{"compound": "C3Ga2V5", "space_group": "R-3m, rhombohedral", "system": "dilute B impurity", "method": "DFT-r2SCAN", "solution energy of B on the C site [eV]": -0.05, "heat of solution of boron on the carbon sublattice at the solubility limit [eV]": 0.89, "B_C defect relaxation volume ΔV_rel [Å^3]": 1.8}